Sc2Se3 (space group C2/c); hybrid DFT (HSE06); calculated band gap 1.4 eV; vs measured: Sc2Se3 (Fddd): band gap = 2.13 eV
In5GaSb5As (space group P3m1); MACE-MPA-0 (machine-learned potential); bulk modulus 43 GPa